Calculated properties

Formula; Space group; Case; Theory; Distance of the anion vacancy's deepest level from a band edge, by HSE06 [eV]; Defect's donor level by HSE06, below the conduction-band bottom [eV]
LiCuCdGeS4; Pc; vacant S site; the study of a defect in HSE06 (with r2SCAN's lattice and size correction); 0.49; 1.93